Calculated properties

Compound	Case	Functional	Average P-host bond distance d_avg (surface atomic layer) [angstrom]	Mean P–host bond length d_avg at a site in the second atomic layer [angstrom]	Mean length of the P atom's bonds to the host (in the third atomic layer (between the dimer rows)) [Å]	Mean length of the P atom's bonds to the host (in the third atomic layer (under a dimer row)) [Å]	Mean length of the P atom's bonds to the host (in the fourth atomic layer (between the dimer rows)) [Å]	Mean length of the P atom's bonds to the host (in the fourth atomic layer (under a dimer row)) [Å]
Si(001) surface with a 2×1 surface unit cell and Br termination	neutral P atom on Si's site, surface cell area 2.36 nm²	r²SCAN+rVV10	2.31	2.34	2.38	2.33	2.37	2.33